Simulation summary

With r²SCAN, we obtain for AgPt3Mg4 (R-3m, No. 166) an atomic volume of 16 Å3/atom. With r²SCAN, we obtain for RuSrF5 (C2/c, No. 15) a T_CW of -4.9 K.